B3LYP-D4/C-PCM predicts that the second intermediate in the aqueous cleavage of the Si-N bond of Si(NH2)F2-N(SiH3)2 (a cluster model of silicon nitride) by OH⁻ with N(CH3)4⁺ (3 further explicit waters, etchant at 1 mol/L, its parts already together, associative path; at this point: adduct) has a Si–N distance to the leaving group of 1.845 Å.
B3LYP-D4/C-PCM predicts that the third transition state in the aqueous cleavage of the Si-N bond of SiH(OH)2-NHSiH3 (a cluster model of silicon nitride) by HO2⁻ (keeping its O-O bond) (3 further explicit waters, etchant at 1 mol/L, associative path; at this point: Si-N breaks) has a Si–N distance to the leaving group of 2.437 Å and an absolute value of the imaginary frequency of 123 cm^-1.
B3LYP-D4/C-PCM predicts that the first reaction intermediate in the aqueous-phase scission of the Si–N linkage of Si(NH2)3–NH2 (modelling SiNₓ) by F⁻ (1 further explicit water, etchant at 1 mol/L, associative path; at this point: adduct) has a Si–N distance to the leaving group of 1.868 Å, a new-bond length d(Si–F) of 1.806 Å and a bond angle between the newly attached and departing groups of 178 degrees.
B3LYP-D4/C-PCM gives the third intermediate in the aqueous cleavage of the Si-N bond of Si(NH2)2(OH)-NH2 (a cluster model of silicon nitride) by HF with HCl (3 further explicit waters, etchant at 1 mol/L, its parts already together, associative path; at this point: adduct) a Si–N distance to the leaving group of 1.839 Å.
B3LYP-D4/C-PCM gives TS1 for cleavage of the Si–N bond of SiF3–NHSiH3 (silicon nitride cluster model) by aqueous HF (4 further explicit waters, etchant at 1 mol/L, associative path; at this point: Si-F forms and H transfer) a Si–N distance to the leaving group of 1.673 Å, an absolute value of the imaginary frequency of 108 cm^-1, a silicon–fluorine separation along the forming bond of 2.458 Å and an angle between the incoming and leaving groups at the reaction center of 80 degrees.
B3LYP-D4/C-PCM predicts that the third intermediate in the aqueous cleavage of the Si-N bond of SiF3-NHSiH3 (a cluster model of silicon nitride) by H3PO4 (1 further explicit water, etchant at 1 mol/L, associative path; at this point: adduct) has a Si–N distance to the leaving group of 1.938 Å.
B3LYP-D4/C-PCM gives the intermediate in the aqueous cleavage of the Si-N bond of Si(OH)3-NHSi(NH2)3 (a cluster model of silicon nitride) by HF (3 further explicit waters, etchant at 1 mol/L, associative path; at this point: adduct) a Si–N distance to the leaving group of 2.013 Å, a new-bond length d(Si–F) of 1.709 Å and a bond angle between the newly attached and departing groups of 176 degrees.
B3LYP-D4/C-PCM gives the fifth transition state in the aqueous cleavage of the Si-N bond of SiF2-NH in the ring SiF2NH(SiH2NH)3 (a cluster model of silicon nitride) by water (helped by H3PO4) (3 further explicit waters, etchant at 1 mol/L, associative path; at this point: 2 H transfers) a Si–N distance to the leaving group of 1.937 Å and an absolute value of the imaginary frequency of 454 cm^-1.
B3LYP-D4/C-PCM predicts that the first TS of HF2⁻ cleaving the Si–N bond of Si(CH3)(OH)2–NHSiH3, a SiCN cluster, with NH4⁺ present, in aqueous solution (3 further explicit waters, etchant at 1 mol/L, its parts already together, associative path; at this point: Si-F forms) has a Si–N distance to the leaving group of 1.751 Å, an absolute value of the imaginary frequency of 121 cm^-1, a silicon–fluorine separation along the forming bond of 2.207 Å and an angle between the incoming and leaving groups at the reaction center of 82 degrees.
B3LYP-D4/C-PCM gives the third transition state in the aqueous cleavage of the Si-N bond of SiF2-NH in the ring SiF2NH(SiH2NH)2 (a cluster model of silicon nitride) by water (helped by H3PO4) (3 further explicit waters, etchant at 1 mol/L, associative path; at this point: Si-O forms) a Si–N distance to the leaving group of 1.739 Å, an absolute value of the imaginary frequency of 74 cm^-1, a silicon–oxygen separation along the forming bond of 2.938 Å and an angle between the incoming and leaving groups at the reaction center of 169 degrees.
B3LYP-D4/C-PCM predicts that the third transition state in the aqueous cleavage of the Si-N bond of Si(CH3)(NH2)2-NHSiH3 (a cluster model of SiCN) by two HF (3 further explicit waters, etchant at 1 mol/L, its parts already together, associative path; at this point: Si-F forms) has a Si–N distance to the leaving group of 1.735 Å, an absolute value of the imaginary frequency of 70 cm^-1, a silicon–fluorine separation along the forming bond of 2.663 Å and an angle between the incoming and leaving groups at the reaction center of 170 degrees.
B3LYP-D4/C-PCM predicts that the third transition state in the aqueous cleavage of the Si-N bond of SiF3-NHSi(NH2)3 (a cluster model of silicon nitride) by acid hydrolysis with H3O⁺ (3 further explicit waters, etchant at 1 mol/L, associative path; at this point: H transfer) has a Si–N distance to the leaving group of 1.814 Å and an absolute value of the imaginary frequency of 990 cm^-1.
B3LYP-D4/C-PCM predicts that transition state 4 for H3PO4-mediated Si-N bond scission in Si(NH2)3-NH2, a cluster model of SiN_x, in aqueous solution (4 further explicit waters, etchant at 1 mol/L, associative path; at this point: Si-O forms) has a Si–N distance to the leaving group of 1.908 Å, an absolute value of the imaginary frequency of 107 cm^-1, a silicon–oxygen separation along the forming bond of 2.517 Å and an angle between the incoming and leaving groups at the reaction center of 73 degrees.
B3LYP-D4/C-PCM gives the first intermediate in the aqueous cleavage of the Si-N bond of SiF3-NHSiH3 (a cluster model of silicon nitride) by acid hydrolysis with H3O⁺ (6 further explicit waters, etchant at 1 mol/L, associative path; at this point: adduct) a Si–N distance to the leaving group of 1.728 Å, a new-bond length d(Si–O) of 1.728 Å and a bond angle between the newly attached and departing groups of 124 degrees.
B3LYP-D4/C-PCM predicts that the fourth transition state in the aqueous cleavage of the Si-N bond of SiF3-NHCH3 (a cluster model of SiCN) by OH⁻ (3 further explicit waters, etchant at 1 mol/L, associative path; at this point: Si-N breaks) has a Si–N distance to the leaving group of 3.167 Å and an absolute value of the imaginary frequency of 46 cm^-1.
B3LYP-D4/C-PCM predicts that TS2 for cleavage of the Si–N bond of SiF3–NHSi(OH)3 (silicon nitride cluster model) by aqueous H3PO4 (3 further explicit waters, etchant at 1 mol/L, associative path; at this point: H transfer) has a Si–N distance to the leaving group of 1.796 Å and an absolute value of the imaginary frequency of 970 cm^-1.